Formula & Space group & System & Functional & Remark & Result \\
\hline
Mg6S5Se & C2/m, monoclinic & - & GGA-PBEsol & - & bulk modulus 76 GPa \\
MoCo7 intermetallic & P-6m2, hexagonal & - & PBEsol+SOC & - & magnetic moment 0.9 μB/atom \\
Sn2ZrPbO6 (tin zirconium lead oxide) & P4mm, tetragonal & under 2.5 GPa pressure & SCAN & - & volume 14 Å³/atom \\
HfTiCu intermetallic & P4/nmm, tetragonal & ε_biax = -1.5% in the (110) plane & PET-MAD-S 1.6 (machine-learned potential) & - & volume 17 Å³/atom \\
AgH4C2N3S2 & P21/c & - & evGW0@r2SCAN & - & computed smallest direct gap 4.448 eV \\
C10H10Cl2CdN6O2 & P-1, triclinic & - & TASK & - & computed band gap 3.2 eV \\
NiAu2Cu5 & Pmmm & - & GGA-PBEsol & - & density of states within about 0.2 eV of the Fermi level 0.369 states/eV per atom \\
carbon diselenide & P42/mnm, tetragonal & under 6 GPa pressure & r2SCAN+D3(BJ) & doubtful & hole mass (harmonic mean over directions) 0.434 m_e \\
Zr4SiN5 & R-3m, rhombohedral & - & BEEF-vdW & - & formation energy -1.2 eV/atom \\
K2Na2PoSe & P4/nmm, tetragonal & - & DD-RSH-CAM & - & computed band gap 2.6 eV \\
GaAlPAs & Pmm2, orthorhombic & ε_biax = +2.25% in the (100) plane & GFN1-xTB (tight binding) & - & volume 23 Å³/atom \\
NbMoWPt2Si6 & P1, triclinic & ordered P1 structure with 0% unlike-atom pairs & r²SCAN & - & formation energy -0.3 eV/atom \\